* intermetallic CaHf2Zn9 (R-3m): r²SCAN local magnetic moment on Hf 0.39 Bohr magnetons
* NiSTe (Pmn21): r²SCAN splitting between the top valence band and the next same-spin band 0.07 eV
* strontium aluminum iodide (Sr5AlI5) (C2/m): r2SCAN+rVV10 enthalpy of formation -1.37 eV per atom
* intermetallic Ni5RuGa6 (Cmmm): r²SCAN electronic density of states at the Fermi level N(E_F) 0.44 per eV per atom
* intermetallic ErPtAl (Pnma): r²SCAN N(E_F) with SOC 0.41 per eV per atom
* CaO6Te2Zn (C2/c): r2SCAN+rVV10 mean Bader charge on calcium atoms 1.66 e, mean Bader charge on zinc atoms 1.34 e, mean Bader charge on tellurium atoms 2.31 e, mean Bader charge on oxygen atoms -1.27 e
* Sc3Pd2Au2 (C2/m): r²SCAN reflectance dip wavelength 520 nm, reflectivity at the bottom of the spectral dip 39 %
* B2InO6Y (R-3): r2SCAN shifted to the HSE06 gap direct absorption onset at α = 1 μm⁻¹ 6.32 eV, computed E_onset − E_g 0.50 eV, direct absorption onset at α = 10 μm⁻¹ 7.16 eV, direct absorption coefficient at 589 nm 0.00 per μm, ideal solar conversion efficiency of a 0.5 micron thick PV cell without phonon-assisted absorption 0.0 %
* intermetallic Ta3Nb3Rh2 (Pmm2): r²SCAN unscreened Drude plasma frequency ħω_p 3.78 eV, energy of the lowest plasmon mode 22.63 eV, quasi-static Q_LSPR (−ε_1/ε_2) at 633 nm 0.11, α_s (opaque sample) 34 %, fraction of daylight transmitted by a 10-nm-thick film 10 %, spectral width of the hyperbolic regime 0.00 eV
* BaSrHfSnO6 (F-43m): r²SCAN main component V_zz of the EFG tensor at Ba 0.00 ×10²¹ V/m², main component V_zz of the EFG tensor at Sr 0.00 ×10²¹ V/m², main component V_zz of the EFG tensor at Hf 0.00 ×10²¹ V/m², main component V_zz of the EFG tensor at Sn 0.00 ×10²¹ V/m², main component V_zz of the EFG tensor at O 4.53 ×10²¹ V/m², oxygen electric field gradient (EFG) asymmetry parameter 0.32
* CaCu(CO3)2 (P-1): HSE magnitude of the largest Cu magnetic moment within atomic spheres 0.78 Bohr magnetons
* C6H6O5S (P21/c): r2SCAN+rVV10 shifted to the HSE06 gap direct absorption onset at α = 1 μm⁻¹ 3.98 eV, computed E_onset − E_g 0.10 eV, direct absorption onset at α = 10 μm⁻¹ 4.14 eV, direct absorption coefficient at 589 nm 0.00 per μm, ideal solar conversion efficiency of a 0.5 micron thick PV cell without phonon-assisted absorption 0.0 %